Computed values

Within DFT (r2SCAN), Sc5GeS4 (space group I4/m) is found to have a shear elastic modulus of 63 GPa and a modulus of elasticity of 156 GPa.
LiVO3 (space group P21/c) was studied in DFT (r2SCAN), where its shear elastic modulus equals 19 GPa and its modulus of elasticity equals 48 GPa.
Within r²SCAN+U, K2MnV2O7 (space group No. 113) is found to have a shear elastic modulus of 17 GPa and a modulus of elasticity of 44 GPa.
Experiment gives WTe2 (Pmn21) a Young's modulus of 149.1 GPa (monolayer). Within DFT (r2SCAN), WTe2 (space group No. 62) is found to have a shear elastic modulus of 16 GPa and a modulus of elasticity of 40 GPa.
Experimentally, Ti2O3 (R-3c) has a shear modulus of 94.5 GPa. Within r²SCAN+U, Ti2O3 (space group No. 70) is found to have a shear elastic modulus of 89 GPa and a modulus of elasticity of 224 GPa.
Within r²SCAN+rVV10, YSiTe3 (space group No. 148) is found to have a shear elastic modulus of 15 GPa and a modulus of elasticity of 38 GPa.
Within r²SCAN+rVV10, WMoSeS3 (space group P3m1) is found to have a shear elastic modulus of 40 GPa and a modulus of elasticity of 98 GPa.
NiSiO3 (space group C2/c) was studied in r²SCAN+U, where its shear elastic modulus equals 61 GPa and its modulus of elasticity equals 157 GPa.